Calculated properties

Compound & Case & Functional & Remark & Result \\
\hline
bare 4H polytype SiC(11-20) & etch step PF3(g) → F (on 1 Si) + PF2 (on 1 C) (PF3 breaking its P-F bond), 1.07 nm² cell & rev-vdW-DF2//r²SCAN+rVV10 & not checked against measurements & adsorption energy before reaction (negative if bound) -0.60 eV; reaction energy (from the separated reactants to the product) -2.47 eV \\
2×1-reconstructed Si0.5Ge0.5(100) surface, one F per dimer atom & etch step F2(g) → F (on a further Ge and a further Si) + F (on the site's own Si), with the surface's Ge-Si parted (the first reaction of F2 near the Si-Ge dimer bond of (*Ge)2(*GeF)SiF), near the site: one Ge atom starts bonded to F at 1.74, Si at 2.40, Si at 2.41, Si at 2.46 Å, 1.22 nm² cell & rev-vdW-DF2//r²SCAN+rVV10 & not checked against measurements; one random arrangement of the alloy & adsorption energy before reaction (negative if bound) -0.13 eV; reaction energy (from the separated reactants to the product) -6.68 eV \\
adsorbate-free InN(10-10) & reaction AlCl3(g) → AlCl2* + Cl* (dissociative adsorption; AlCl2 goes to the N atom and Cl to the In atom) at two top atoms that face each other across a trough (bare In and bare N), 1.61 nm² cell & rev-vdW-DF2//r²SCAN+rVV10 & not checked against measurements & adsorption energy before reaction (negative if bound) -3.36 eV; reaction energy (from the separated reactants to the product) -3.52 eV \\
fluorinated β-Ga2O3 (010) surface with an F coverage of 11.6 nm⁻² & ligand transfer F* + BCl3 → Cl* + BFCl2, which hands Cl to a top Ga atom (originally bonded to 3 F and 2 O), 1.37 nm² cell & rev-vdW-DF2//r²SCAN+rVV10 & not checked against measurements; the surface is metastable, as it has a lower form & adsorption energy before reaction (negative if bound) -1.26 eV \\
(0001) surface of β-Si3N4 terminated by NH2 (6.0 nm⁻²) and NH (6.0 nm⁻²) & etch step (*N)2(*NH)SiBr + HF(g) → (*N)2(*NH)SiF + HBr(g) (HF replacing Br), 1.50 nm² cell & HSE06-D3(BJ)//r²SCAN+rVV10 with a ωB97M-V cluster correction & not checked against measurements & adsorption energy before reaction (negative if bound) -0.77 eV \\
clean Ge(001)-2×1 & reaction SiH3Cl(g) → SiH2Cl* + H* (dissociative adsorption; SiH2Cl goes to the Sn atom and H to the Ge atom) at neighbouring atoms of two dimers in one row (bare Ge and bare Sn), 2.56 nm² cell & RPBE//r²SCAN+rVV10 & not checked against measurements & adsorption energy before reaction (negative if bound) 0.28 eV; reaction energy (from the separated reactants to the product) -0.25 eV \\
fully H-terminated diamond(111) (1 ML, one H per top-layer C) & etch step (*C)3CH + H2O(g) → (*C)2CH(OH) + *CH (H2O breaking the C-C back bond), 0.88 nm² cell & HSE06-D3(BJ)//r²SCAN+rVV10 & not checked against measurements & adsorption energy before reaction (negative if bound) -0.11 eV; reaction energy (from the separated reactants to the product) 5.37 eV; reaction energy (from the separated reactants to the product, at the best site found) 5.32 eV \\
clean Re(0001) & reaction CoCp(CO)2 → Co(C5H5)(CO)* + CO* (dissociative adsorption), 1.05 nm² cell & RPBE//r²SCAN+rVV10 & not checked against measurements & adsorption energy before reaction (negative if bound) -1.45 eV; reaction energy (from the separated reactants to the product) -1.82 eV; reaction energy (from the separated reactants to the product, at the best site found) -2.12 eV \\
bare Si(100)-p(2×2) with buckled dimers & reaction Zr(NEtMe)4 → Zr(NEtMe)3* + NEtMe* (dissociative adsorption), 1.18 nm² cell & r²SCAN+rVV10 & not checked against measurements & adsorption energy before reaction (negative if bound) -4.32 eV; reaction energy (from the separated reactants to the product) -3.11 eV; reaction energy (from the separated reactants to the product, at the best site found) -5.31 eV \\
Ge(110) capped by a monolayer of H, one on each topmost Ge & etch step Br2(g) → Br (held as an anion, near the surface but with no covalent bond to it) + Br (on the site's own Ge and its neighbour Ge), with the surface's Ge-Ge (the named bond) parted (the first reaction of Br2 near the Ge-Ge chain bond of (*Ge)(*GeH)2GeBr), 1.36 nm² cell & r²SCAN+rVV10 & not checked against measurements & adsorption energy before reaction (negative if bound) -0.39 eV; reaction energy (from the separated reactants to the product) 0.17 eV \\
AlN(10-10) (clean surface) & etch step CF4(g) → CF2 (on 1 N) + 2 F (each on 1 Al), with the surface's Al-N formed, and Al-N parted (CF4 breaking its C-F bond), 0.93 nm² cell & HSE06-D3(BJ)//r²SCAN+rVV10 & not checked against measurements; crowded by its periodic images & adsorption energy before reaction (negative if bound) -0.28 eV; reaction energy (from the separated reactants to the product) -5.23 eV \\
clean Ta(110) & reaction H2O → OH* + H* (dissociative adsorption), 1.23 nm² cell & r²SCAN+rVV10 & not checked against measurements & adsorption energy before reaction (negative if bound) -0.88 eV; reaction energy (from the separated reactants to the product) -3.51 eV \\
α-cristobalite SiO2(101) with 4.9 single silanols per nm² & reaction O-SiMe3* + Ti(OiPr)4 → O-Ti(OiPr)3* + SiMe3(OiPr) (inhibitor's displacement; following O-H* + SiMe3(NMe2) → O-SiMe3* + HNMe2; the grafted Si is bonded to one O of the surface), 1.63 nm² cell & HSE06-D3(BJ)//r²SCAN+rVV10 & not checked against measurements & adsorption energy before reaction (negative if bound) -1.53 eV; reaction energy (from the separated reactants to the separated products) -0.52 eV; reaction energy (from the separated reactants to the separated products, at the best site found) -0.73 eV; reaction energy (from the separated reactants to the adsorbed products, before desorption) -0.88 eV; desorption energy of the gaseous product 0.37 eV \\
bare monoclinic HfO2(001) & etch step PF3(g) → F (on 2 Hf) + PF2 (on 1 Hf and 1 O), with the surface's Hf-O parted (PF3 breaking its P-F bond), 1.06 nm² cell & RPBE//r²SCAN+rVV10 & not checked against measurements; the surface is metastable, as it has a lower form & adsorption energy before reaction (negative if bound) 0.15 eV; reaction energy (from the separated reactants to the product) -1.89 eV \\
fluorinated Ia-3 Y2O3(111) carrying 9.3 F per square nanometre & etch step *YF2 + HCl(g) → *YF2-Cl + H (on 1 O) (HCl splitting its H-Cl bond), at a site with one Y that starts bonded to O at 2.20, O at 2.22, O at 2.28, O at 2.33, F at 2.29 and F at 2.38 Å, 1.94 nm² cell & r²SCAN+rVV10 & not checked against measurements; the surface has many forms, and lower ones may exist & adsorption energy before reaction (negative if bound) -0.38 eV; reaction energy (from the separated reactants to the product) -1.68 eV \\
a-Al2O3 surface, F surface density 7.2 nm⁻² & ligand transfer F* + NbCl5 → Cl* + NbFCl4, which hands Cl to a top Al atom (originally bonded to 2 O and 2 F), 1.11 nm² cell & RPBE//r²SCAN+rVV10 & not checked against measurements; one patch of a glass that a learned potential made; the surface is metastable, as it has a lower form & adsorption energy before reaction (negative if bound) -0.05 eV; reaction energy (from the separated reactants to the separated products) 0.03 eV; reaction energy (from the separated reactants to the adsorbed products, before desorption) 0.48 eV; desorption energy of the gaseous product -0.45 eV \\